Calculated properties

PtTl2 in Fm-3m was studied in DFT (r2SCAN), where its intrinsic resistivity at 300 K equals 10.9 μΩ cm.